1. hydroxylated monoclinic HfO2(-111), with 2.3 terminal OH and 2.3 bridging OH per nm², band of the O-H stretch of weakly hydrogen-bonded OH bonded to two Hf (one mode per cell) at the reacting site after the step OH* + aniline → NHPh* + H2O, 1.3 nm² cell: DFT (PBEsol) (remark: such values missed their lab check in r2SCAN+rVV10; the product may have lower forms) harmonic wavenumber 3329 cm-1
2. amorphous Al2O3 with a surface OH density of 7.2 nm⁻², band of the O-H stretch of OH bonded to two Al (the 3rd highest in wavenumber of 3 such; one mode per cell), 1.1 nm² per periodic cell: DFT (PBEsol) (remark: such values missed their lab check in r2SCAN+rVV10; one small patch, and a learned potential made the glass) harmonic wavenumber 3331 cm-1
3. α-cristobalite SiO2(101) with 4.9 single silanols per nm², band of the symmetric C-H stretch of CH3 bonded to C (3 modes per cell) at the reacting site after the step O-H* + Hf(NEtMe)4 → O-Hf(NEtMe)3* + HNEtMe, 1.6 nm² cell: rev-vdW-DF2 (remark: such values missed their lab check in r2SCAN+rVV10; the product may have lower forms) harmonic wavenumber (intensity-weighted mean) 2936 cm-1
4. 4H-SiC, H–O complex (H_i–O_C), 4H polytype, charge -1, C1 symmetry, local vibrational mode: the 2nd highest of 4, a bend or wag of H across its bonds to Si and Si: HSE06 at r2SCAN's lattice harmonic wavenumber 1347 cm-1
5. H-passivated Si(110) surface with one H bonded to each top-layer Si, band of the Mo-Cl stretch of Cl bonded to Mo (mixed with the motion of the slab's own bonds; one mode per cell) at the reacting site after the step Si-H* + MoO2Cl2 → Si-MoO2Cl* + HCl, 1.3 nm² per periodic cell: rev-vdW-DF2 (remark: the product may have lower forms) harmonic wavenumber 434 cm-1
6. AlAs, interstitial H atom (H_i), charge -1, C2v symmetry, local vibrational mode: the 2nd highest of 4: r2SCAN meta-GGA (remark: the cell may be too small) harmonic wavenumber 1027 cm-1, harmonic wavenumber (64-site cell, one k-point) 1017 cm-1, harmonic wavenumber (D in place of the defect's H) 732 cm-1
7. gaseous WI3⁻, quintet, anion of: tungsten triiodide: ωB97X-D3(BJ) harmonic wavenumber (mode 1 of 6 in ascending order) 21 cm-1, harmonic wavenumber (mode 2 of 6 in ascending order) 47 cm-1, harmonic wavenumber (mode 3 of 6 in ascending order) 52 cm-1, harmonic wavenumber (mode 4 of 6 in ascending order) 154 cm-1, harmonic wavenumber (mode 5 of 6 in ascending order) 200 cm-1, harmonic wavenumber (mode 6 of 6 in ascending order) 212 cm-1
8. beta-Si3N4, Mg dopant on a Si site (Mg_Si), charge -2, Cs symmetry, local vibrational mode: the 2nd highest of 3, mostly of atoms other than the defect's Mg: RPBE at r2SCAN's lattice harmonic wavenumber 1192 cm-1
9. wurtzite GaN (P63mc), Al on Ga's site next to interstitial N, charge -1, C1 symmetry, local vibrational mode: the highest of 8: RPBE at r2SCAN's lattice harmonic wavenumber 1056 cm-1
10. bixbyite In2O3(111) hydroxylated to 3.4 bridging OH groups per nm², band of the In-O stretch of OH bonded to Hf and In (mixed with the skeletal bend at Hf bonded to three Cl and two O; skeletal bend at OH bonded to three In; one mode per cell) at the reacting site after the step O-H* + HfCl4 → O-HfCl3* + HCl, 1.8 nm² per periodic cell: r2SCAN+rVV10 (remark: such values missed their lab check in r2SCAN+rVV10; the product may have lower forms; less sure, as it couples to atoms that were held) harmonic wavenumber 393 cm-1, harmonic wavenumber with D in place of H 384 cm-1
11. bare AlN(10-10), band of the rock of CH3 bonded to Si (mixed with the rock of CH3 bonded to Al and Si; the 2nd highest in wavenumber of 3 such; 2 modes per cell) at the reacting site after the step SiMe3(NMe2) → SiMe3* + NMe2*, 0.9 nm² per periodic cell: r2SCAN+rVV10 (remark: the product may have lower forms) harmonic wavenumber (intensity-weighted mean) 829 cm-1, harmonic wavenumber with D in place of H 717 cm-1
12. hydrogen-terminated Ge(001) 2×1 surface, band of the rock of GeH2 bonded to two Ge (one mode per cell) at the reacting site before the step H* + H* → H2(g) (with both atoms from the first of two neighbouring top atoms that aren't dimerised (GeH-H and GeH-H); each site atom also has an outer H), 2.6 nm² per periodic cell: r2SCAN+rVV10 harmonic wavenumber 324 cm-1, harmonic wavenumber with D in place of H 240 cm-1
13. gaseous ScOF⁺, doublet, cation of: fluorooxoscandium: ωB97X-D3(BJ) harmonic wavenumber (mode 1 of 3 in ascending order) 159 cm-1, harmonic wavenumber (mode 2 of 3 in ascending order) 750 cm-1, harmonic wavenumber (mode 3 of 3 in ascending order) 806 cm-1
14. NH2/OH/NH-terminated amorphous Si2N2O (1.7, 3.4 and 3.4 groups/nm², respectively), band of the O-H stretch of hydrogen-bonded OH bonded to Si (mixed with the N-H stretch of hydrogen-bonded NH bonded to two Si; the lower in wavenumber of 2 such; one mode per cell), 1.2 nm² per periodic cell: rev-vdW-DF2 (remark: such values missed their lab check in r2SCAN+rVV10; one small patch, and a learned potential made the glass) harmonic wavenumber 3409 cm-1
15. hydroxylated wurtzite ZnO(10-10), with 3.0 terminal OH, 3.0 bridging OH and 3.0 H2O per nm², band of the symmetric O-H stretch of hydrogen-bonded OH2 bonded to Zn (4 modes per cell), 1.3 nm² cell: DFT (PBEsol) (remark: such values missed their lab check in r2SCAN+rVV10) harmonic wavenumber (intensity-weighted mean) 2778 cm-1